DFT results

## GeMnS2 (space group Pmmm)
GGA-PBE results
net magnetic moment μ: 0.00 Bohr magnetons per atom

## CsCl-type BeCo
GGA-PBE results
net magnetic moment μ: 0.18 Bohr magnetons per atom

## Ba2FeNbO6 (space group P4/mmm)
LDA (VWN) results
remark: not the ground state
net magnetic moment μ: 0.39 Bohr magnetons per atom

## B-phase O2V
HSEsol results
net magnetic moment μ: 0.33 Bohr magnetons per atom

## S6Sn2V (space group P-3m1), +3% strain along the [0001] axis, no transverse cell relaxation
rev-vdW-DF2 results
net magnetic moment μ: 0.11 Bohr magnetons per atom

## LiLaVAs2 (space group Pmmm), +3.6% biaxial strain in the (100) plane, other dimensions held
GGA-PBEsol results
net magnetic moment μ: 0.44 Bohr magnetons per atom

## Eu3FeO (space group Pm-3m), at the lattice parameters of Eu3GaO
GGA-PBE results
net magnetic moment μ: 4.71 Bohr magnetons per atom

## Fe2PtPdNi4 (space group Pmmm)
GGA-PBEsol results
net magnetic moment μ: 1.17 Bohr magnetons per atom